Computed values

formula	symmetry	case	theory	remark	result
the reaction SiHCl2* → SiHCl* + Cl* on Si-terminated MnP-type RhSi(011) (axes b < a < c)	-	-	r2SCAN+rVV10//rev-vdW-DF2	not checked against measurements	reaction energy (each species adsorbed separately) -0.27 eV
monoclinic HfO2	P21/c	Si on Hf's site next to a vacancy of O, charge +1, spin 1/2, on the O site with 3 Hf at a mean 2.08 Å, about C1 symmetry, nucleus: O with 1 Si at 1.72 Å and 3 Hf at 2.23 to 2.58 Å, 3.86 Å from the atom with the most spin	HSE06	this charge is never the stable one	principal ¹⁷O hyperfine value (smallest in size) -16.3 MHz; principal ¹⁷O hyperfine value (middle in size) -16.8 MHz; principal ¹⁷O hyperfine value (largest in size) -29.4 MHz; core-polarization part of the isotropic ¹⁷O hyperfine coupling 2.71 MHz
Sr and Zr co-doped wurtzite GaN (4.17% and 4.17% of cation sites, respectively)	-	stress-free, one quasi-random Ga44Sr2Zr2N48 cell	HSE06	the same calculation in r2SCAN+rVV10 missed its lab check	optical permittivity perpendicular to c 5.26; optical permittivity along c 5.42
amorphous indium gallium zinc oxide with an atomic ratio of In:Ga:Zn = 10:1:1	-	Ga atom (bonded to 4 O; 3.92 Å from the defect) at an O vacancy holding one H (charge +1; as H on metal; the missing O was bonded to 3 In; nearest metals In at 2.1 Å, In at 2.2 Å, In at 2.3 Å, In at 3.5 Å and In at 3.8 Å)	r²SCAN	not checked against measurements; a learned potential made the glass; without the cell's charged background, about 0.2 eV higher per unit of positive charge; with the core hole its sign may differ	initial-state Ga 1s binding-energy shift (relative to its element's mean in the defect-free film) 0.20 eV; initial-state Ga 1s binding-energy shift (relative to the same atom without the defect) 0.05 eV
dissociative (e,2e) reaction of gas-phase SeO(OH) leading to neutral Se(OH) and the O⁺ ion	-	-	CCSD(T)//ωB97X-D3(BJ)	not checked against measurements	thermochemical threshold energy at 0 K 17.61 eV
splitting of a free TaOCl3 molecule into neutral TaCl3 and O fragments	-	-	CCSD(T)//ωB97X-D3(BJ)	not checked against measurements; a ground state's spin is unsure	bond dissociation energy at 0 K 8.17 eV
MgO	Fm-3m	interstitial Li, in the lowest form on its migration path	PBEsol	not checked against measurements	isotropic principal value of the elastic dipole (positive if it expands the crystal) (charge +1, Fermi level at the valence band top) 9.0 eV
V2N	P-31m	H(i), most stable site, H taken from H2 gas	RPBE on rescaled r2SCAN geometries	not checked against measurements	solution energy (without zero-point energy) 0.09 eV; solution energy (with zero-point energy from r2SCAN) 0.12 eV
stack of two identically oriented MoS2 monolayers gliding from the AbA BcB to the AbA CaC arrangement	-	under a vertical pressure of 1 GPa, sites lettered from the bottom, anions in capitals	r2SCAN+rVV10	not checked against measurements	lattice constant (fixed at the lone layer's) 3.171 Å; change in the electrostatic potential step (vacuum above minus below) 139.7 mV; switchable 2D polarization (half the magnitude of the change in the vertical dipole per area) 0.619 pC/m; sliding barrier 20.11 meV per unit cell; sliding barrier per area 2.309 meV/Å²; peak interlayer shear stress 635 MPa
TS for the gas-phase reaction of Si(CH3)3(OCH3) with Si(NH2)(OSiH3)3 to give Si(CH3)3(NH2) and Si(OCH3)(OSiH3)3	-	singlet path; second reactant: a molecular model of an amino group on oxide; surface modeled: silicon oxynitride	ωB97X-D3(BJ)	-	Si-O distance (breaking bond) 1.92 Å; Si-O Mayer bond order (breaking bond) 0.57; Si-N distance (breaking bond) 1.82 Å; Si-N Mayer bond order (breaking bond) 0.88; Si-N distance (forming bond) 2.02 Å; Si-N Mayer bond order (forming bond) 0.64
α-GaN	-	V(Ga)-O(N) associate, charge -1, spin 1/2, about C1 symmetry, nucleus: Ga with 4 N at 1.92 to 1.95 Å, 1.93 Å from the atom with the most spin	HSE06	the isotropic part lacks core polarization	isotropic ⁶⁹Ga hyperfine coupling a -96.8 MHz; axial ⁶⁹Ga hyperfine coupling b (A∥ = a + 2b) 3.45 MHz
amorphous SiO2 surface at a coverage of 4.1 OH per nm²	-	surface Si atom (bonded to 4 O, and to N of the adsorbate; 1.4 Å below the adsorbate-free surface's top heavy atom) beside intact adsorbed Hf(NEtMe)4, coverage 0.69 per nm²	PBEsol ΔSCF on r2SCAN+rVV10 geometries	its lab check passed, but had no case like this; one small patch, and a learned potential made the glass; the surface is metastable, as it has a lower form; at best metastable, as a reacted form is lower	core-level Si 2p3/2 binding energy (from the vacuum level of the adsorbate-free surface, calibrated to one measured line) 108.27 eV; core-level Si 2p3/2 binding-energy shift (relative to the substrate's own line) -0.32 eV
Ir	Fm-3m	Co_Ir at the 1/2⟨110⟩ edge dislocation, Burgers vector 1/2⟨110⟩, line along ⟨112⟩, glide plane (111), one defect per 9.4 Å of line	PBEsol	the same calculation in r2SCAN missed its lab check in other metals	binding energy to the dislocation (positive if they attract) 0.49 eV
an N dangling bond (backed by two Si and one Ga) near the interface of Si3N4 on the polar faces of GaN	-	1.1 Å into the amorphous Si3N4 from interface 1, the Ga face, (0001), of GaN against Si3N4, total charge 0, reaction: N-H + H′2 → N-H′ + HH′	r2SCAN+rVV10	one path at one site in one model; not checked against measurements	energy of the initial state relative to the neutral passivated site alone and H2 in the gas 0.70 eV; energy of the transition state relative to the neutral passivated site alone and H2 in the gas 3.66 eV; energy of the final state relative to the neutral passivated site alone and H2 in the gas 0.70 eV
wurtzite-structure AlN with 29.2% of its cation sites occupied by Sc	-	stress-free, one quasi-random Al34Sc14N48 cell, lowest unconstrained path found for polarization reversal in 48 formula units	r²SCAN	not checked against measurements	switching barrier 67.8 meV per formula unit
electron-impact ion-pair formation from gas-phase MoO2Cl(NH2) producing MoO2Cl⁻ and NH2⁺	-	-	ωB97M-V//ωB97X-D3(BJ)	not checked against measurements; a ground state's spin is unsure	thermochemical threshold energy at 0 K 12.39 eV
aqueous reaction Si(NH2)2F-NHSiH3 + NH2O⁻ (Si–N scission, SiN_x cluster model)	-	3 further explicit waters, etchant at 1 mol/L, associative path	LC-ωPBE-D3(BJ)/SMD//B3LYP-D4	this method missed its lab check; the change with temperature is unreliable; probably overstates the barrier, as another protonated group would leave first; ωB97M-V's Si-N barriers are far below those from measured etch rates	log10 of the Eyring rate per bond in s⁻¹ (80 °C, 1 mol/L of etchant) 3.6
anatase TiO2	I41/amd	N(O)-N(O) associate, in its lowest form at each charge	HSE06	an unsure charge correction; its two charges lie on unlike sites or axes; not checked against measurements	transition level above the valence band top at a hydrostatic volume change of +1.5% (+4/+2) 2.568 eV; transition level above the valence band top at +2% biaxial strain in the (001) plane (+4/+2) 2.678 eV; transition level above the valence band top at +1% strain under uniaxial stress along [100] in the most favourable orientation (+4/+2) 2.485 eV
Ga and Y co-doped wurtzite AlN (12.5% and 12.5% of cation sites, respectively)	-	stress-free, one quasi-random Al36Ga6Y6N48 cell, single domain	r2SCAN+rVV10	this method missed its lab check	piezoelectric constant d33 8.1 pm/V; piezoelectric constant d31 -3.5 pm/V; piezoelectric constant d15 -4.1 pm/V; piezoelectric constant d33,f of a clamped film (along c) 5.41 pm/V
the reaction MoCl4* + B* → MoCl3* + BCl* on Mo(321)	-	-	harmonic transition-state theory on rev-vdW-DF2	this method missed its lab check on barriers; a lower path, on which other bonds change too, may exist; a reactant or product has no intact minimum	log10 of the forward rate constant in s⁻¹ (200 °C, per site at unit coverages) 1.4; log10 of the forward rate constant in s⁻¹ (300 °C, per site at unit coverages) 3.2; log10 of the forward rate constant in s⁻¹ (400 °C, per site at unit coverages) 4.6
beta-Si3N4	-	H(i)-Ti(Si) associate, charge 0, spin 1/2, about Cs symmetry, nucleus: Si with 4 N at 1.67 to 1.78 Å, 2.81 Å from the atom with the most spin	DD-PBE0 on HSE06 geometries	-	net spin on the atom (in its Voronoi cell) 0.009 electrons
isolated neutral Mn–Ba atom pair	-	lowest electronic state found, head-on collision, by centre-of-mass energy	scalar-relativistic CCSD(T)	not checked against measurements; less sure, as one determinant describes the pair poorly	distance of closest approach (at 3 eV) 2.010 Å
amorphous indium gallium zinc oxide with an atomic ratio of In:Ga:Zn = 2:1:1	-	O atom (bonded to 1 In, 1 Ga and 1 Zn; to 2 In, 1 Ga and 1 Zn without the defect; 3.42 Å from the defect) at an O vacancy holding one H (charge -1; as H on metal; the missing O was bonded to 1 In, 1 Ga and 1 Zn; nearest metals In at 2.2 Å, In at 2.6 Å, Ga at 3.3 Å, Zn at 3.6 Å and Ga at 3.8 Å)	LAK on r2SCAN geometries	such values missed their lab check; a learned potential made the glass; it may ionize in a larger cell; metals trap two of the electrons, and in HSE06 such forms are almost never as stable as charge +1; includes a lasting rearrangement of the glass	quadrupole coupling C_Q of ¹⁷O 3.20 MHz
a-In-Ga-O (cation ratio In:Ga = 3:1)	-	Ga atom (bonded to 4 O at 1.83 to 1.88 Å) (the higher in coupling of 2 such), defect-free, quenched sample 2	LAK on r2SCAN geometries	such values missed their lab check; a learned potential made the glass	quadrupole coupling C_Q of ⁷¹Ga 17.9 MHz